We ran PBE+D3(BJ) on AlNbN$_2$Br$_2$ (Pm) and found that its minimum optical phonon frequency ω$_{min}$ at the Γ point (imaginary modes negative) is 84.64 1/cm, its one-third of the trace of the high-frequency dielectric tensor is 6.695 and its static refractive index n(0) averaged over directions is 2.587.

We ran PBE on the (110) facet of L10 iron platinum (film thickness 7.6 Å) and found that its WF is 4.96 eV.